{"compound": "ThSiO4", "space_group": "P21/c", "method": "r²SCAN+rVV10", "density [g/cm³]": 7.28, "energy above competing phases [meV/atom]": -16, "cohesive energy [eV/atom]": 7.43, "lab value": "density = 7.2 g/cm³ (β, monazite type (huttonite), synthetic, from α-ThSiO4 at 1400 C)"}
{"compound": "CdAs2 (cadmium diarsenide)", "space_group": "I4_122", "method": "HSE06 with spin-orbit coupling", "band gap by HSE06 with spin-orbit coupling [eV]": 0.86}
{"compound": "Hf2ScN3", "space_group": "Immm", "method": "r²SCAN, at 300 K with vibrations", "volume at 300 K with vibrations by r2SCAN [Å³ per atom]": 11.58}
{"compound": "GaCdSbTe", "space_group": "Pmn2_1", "method": "HSE06", "net moment [μB per atom]": 0.00}
{"compound": "Na2KSb", "space_group": "Fm-3m", "system": "(111) slab", "method": "r²SCAN+rVV10", "remark": "may be polar", "surface energy [J/m²]": 0.55}
{"compound": "In2GeTe4", "space_group": "I-4", "method": "HSE06 with spin-orbit coupling", "excess of the least direct gap over the band gap by HSE06 with spin-orbit coupling [eV]": 0.52, "narrowing of HSE06's band gap by spin-orbit coupling [eV]": 0.06}
{"compound": "Bi2Mg2La", "space_group": "P-3m1", "method": "PBEsol", "density [g/cm³]": 6.67, "energy above competing phases [meV/atom]": 22, "states at Fermi level [per eV per atom]": 0.54}
{"compound": "Ga2Hg5S8", "space_group": "I-4m2", "method": "HSE06, with r²SCAN's spin-orbit correction", "computed band gap in the photodiode [eV]": 1.48}
{"compound": "Mg4La3Si4", "space_group": "Immm", "method": "r²SCAN", "density [g/cm³]": 4.16, "energy above competing phases [meV/atom]": 57, "cohesive energy [eV/atom]": 3.91, "states at Fermi level [per eV per atom]": 0.41}
{"compound": "NaGdPd2F8", "space_group": "I422", "method": "r²SCAN", "volume [Å³ per atom]": 13.5}
{"compound": "PrBO3 (praseodymium borate)", "space_group": "Pnma", "system": "(210) slab", "method": "r²SCAN", "surface energy [J/m²]": 0.93}
{"compound": "Sc6ZnS4", "space_group": "C2/m", "system": "spin-orbit: if heavy", "method": "isotropic Eliashberg theory in r²SCAN", "superconducting temperature by isotropic Eliashberg theory in r2SCAN, with any correction for spin-orbit coupling [K]": 0.0}
{"compound": "calcite-type ScBO3", "space_group": "R-3c", "method": "GW (G0W0 from r²SCAN)", "computed band gap [eV]": 7.60}
{"compound": "PdNiSi2", "space_group": "Pmc2_1", "method": "r²SCAN", "volume [Å³ per atom]": 13.3}
{"compound": "SnMgCu2Te4", "space_group": "I-42m", "method": "r²SCAN+rVV10", "shear modulus [GPa]": 19, "Young's modulus [GPa]": 51}
{"compound": "CsPO2N2H4", "space_group": "P4_32_12", "method": "r²SCAN", "energy of formation [eV per atom]": -1.16}
{"compound": "ZnMg3S4", "space_group": "Pmn2_1", "system": "(100) slab", "method": "r²SCAN", "surface energy [J/m²]": 0.60}
{"compound": "AgNdOS", "space_group": "P4/nmm", "method": "HSE06", "volume [Å³ per atom]": 18.3}
{"compound": "WMg3O6", "space_group": "R-3", "system": "temperature: 300", "method": "Boltzmann equation in PET-MAD, on a structure that the potential relaxed and DFT didn't", "mean lattice thermal conductivity at 300 K by the Boltzmann equation in a learned potential [W/(m K)]": 3.39, "lattice thermal conductivity in its best direction at 300 K by the Boltzmann equation in a learned potential [W/(m K)]": 3.47, "lattice thermal conductivity in its worst direction at 300 K by the Boltzmann equation in a learned potential [W/(m K)]": 3.36, "ratio of the best direction's lattice thermal conductivity to the worst's at 300 K by the Boltzmann equation in a learned potential": 1.03, "mean lattice thermal conductivity with one isotope of each element at 300 K by the Boltzmann equation in a learned potential [W/(m K)]": 3.41, "mean width of the phonons, as a share of their frequency, at 300 K by the Boltzmann equation in a learned potential [%]": 3.66}
{"compound": "Y2CTe", "space_group": "P63/mmc", "method": "r²SCAN", "energy of formation [eV per atom]": -1.09}
{"compound": "CsRh4Sb12", "space_group": "Im-3", "method": "r²SCAN", "root-mean-square Fermi velocity [10⁵ m/s]": 2.46, "plasma frequency along a [eV]": 1.69, "plasma frequency along b [eV]": 1.69, "plasma frequency along c [eV]": 1.69}
{"compound": "Zn4Mg4Ba5", "space_group": "I4/m", "method": "phonons alone in r²SCAN, at 300 K", "mean free path of electrons at 300 K in r2SCAN, with any correction for spin-orbit coupling [nm]": 2.1, "phonon-limited resistivity at 300 K in r2SCAN, with any correction for spin-orbit coupling [μΩ cm]": 154.95}
{"compound": "Sc3Te2S2", "space_group": "C2/m", "method": "r²SCAN+rVV10", "plasma frequency along a [eV]": 2.27, "plasma frequency along b [eV]": 3.62, "plasma frequency along c [eV]": 2.48, "highest plasma frequency of any direction [eV]": 3.62}
{"compound": "LaOS", "space_group": "Cmce", "method": "r²SCAN", "shear modulus [GPa]": 43, "Young's modulus [GPa]": 111}